## Tutton's salt Cs2Mg(SO4)2·6H2O
r2SCAN+U+rVV10 results
calculated band gap: 5.8 eV

## monoclinic CuAs2O6 (C2/m, No. 12)
r2SCAN+U+rVV10 results
lead of parallel spins over the best other order: -8.4 meV per magnetic atom